{"compound": "manganese-doped tetragonal ZrO₂ (space group P42/nmc) with Mn on 3.12% of its cation sites and compensating vacancies on 1.56% of its O sites", "system": "0 GPa, Zr₃₁MnO₆₃ quasirandom supercell, single configuration", "method": "HSE06 hybrid DFT", "remark": "not checked against measurements", "average high-frequency dielectric constant ε∞": 4.70}
{"compound": "Σ31 (651)[-111] symmetric tilt grain boundary in bcc Ta", "method": "r2SCAN meta-GGA", "remark": "may depend on the cell's size", "r_void,max (void center to nearest nucleus) [Å]": 2.05}
{"compound": "amorphous-phase CaMgSi₂O₆", "system": "reaction Si-O + H2O → Si-OH + H-O of one molecule with one Si-O bond, one typical bond, r(Si–O) = 1.68 Å, CN(attacked Si) = 4 O, CN(leaving O) = 2 Si + 1 Ca, θ at O = 89°, 124° relative to the bond", "method": "transition-state theory on r2SCAN+rVV10", "remark": "not checked against measurements; a learned potential made the glass; other bonds change too; may be several orders of magnitude too high; the search is unsure in glasses with a metal; includes the molecule's move from another atom, where it may react more easily; no tunnelling or back reaction", "log₁₀ k (k in s⁻¹, from the reactant complex, 25 °C)": -1.6}
{"compound": "β-Si₃N₄(0001) with 6.0 NH₂/nm² and 6.0 NH/nm²", "system": "band of the bend of CH bonded to two C and Hf (mixed with the C-C stretch of CH bonded to two C and Hf; the highest in wavenumber of 5 such; 2 modes per cell) at the reacting site after the step N-H* + HfCp(NMe2)3 → N-Hf(C5H5)(NMe2)2* + HNMe2, A_cell = 1.5 nm²", "method": "r2SCAN+rVV10", "remark": "such values missed their lab check in r2SCAN+rVV10; the product may have lower forms", "harmonic band position averaged over modes with intensities as weights [cm^-1]": 1463, "harmonic wavenumber with deuterium substituted for hydrogen [cm^-1]": 1352}
{"compound": "(111)-oriented bixbyite In₂O₃ with a clean surface", "system": "reaction In* + 3 HCl(g) + 2 PEt3(g) → In vacancy holding 3 H + InCl3(PEt3)2(g) at a top In atom (originally bonded to 5 O), A = 1.78 nm² per surface cell", "method": "RPBE//r2SCAN+rVV10", "remark": "not checked against measurements", "overall reaction energy per removed atom [eV]": -2.95}
{"compound": "alpha-aluminum oxide", "space_group": "R-3c", "system": "F–N defect pair (FO–NO), charge 0, C1 symmetry, local vibrational mode: the only one", "method": "r2SCAN meta-GGA", "kinetic energy distribution (KED) fraction for the N atom in the defect": 0.73, "normalized kinetic energy distribution (KED) weight in the mode for a neighboring Al atom 1.83 Å away from the defect's N": 0.07, "normalized kinetic energy distribution (KED) weight in the mode for a neighboring Al atom 1.87 Å away from the defect's N": 0.02, "vibration angle of the defect's N atom with respect to the c-axis [°]": 46}
{"compound": "the (210) twin boundary in monoclinic ZrO2", "method": "HSE06 hybrid DFT", "remark": "not checked against measurements; the cut leaves faces that lie above the crystal's plain ones", "W_sep [J/m²]": 1.77}
{"compound": "gaseous IrOBr", "system": "name: bromooxoiridium", "method": "ωB97X-D3(BJ)", "ZPVE [eV]": 0.090}